First-principles data

When Y2PdPt3Si4 (space group P-4m2) is calculated with r2SCAN, the stiffness coefficient c$_{11}$ is 241 GPa, the stiffness coefficient c$_{12}$ is 94.5 GPa, the stiffness coefficient c$_{13}$ is 140 GPa, the stiffness coefficient c$_{33}$ is 239 GPa, the stiffness coefficient c$_{44}$ is 69.5 GPa and the stiffness coefficient c$_{66}$ is 31.8 GPa.

We ran r2SCAN on Ho4Ir7Ge6 (space group Im-3m) and found that its Ho 5d orbital occupancy per atom is 2.2, its occupied Ho 5d band center relative to the Fermi level is -3.57 eV, its Ir 5d orbital occupancy per atom is 8.0, its occupied Ir 5d band center relative to the Fermi level is -3.02 eV, its Ge 4s orbital occupancy per atom is 1.3 and its occupied Ge 4s band center relative to the Fermi level is -9.48 eV.

We ran r2SCAN on ZnTi$_4$N$_2$S (space group P$\bar{6}$m2) and found that its ε$_2$ at 3 eV excluding the intraband (Drude) term is 11 and its ε$_2$ at 5 eV excluding the intraband (Drude) term is 8.9.

We ran r2SCAN on CaTeO$_3$ (space group Pnma) and found that its electron effective mass is 1.40 mₑ.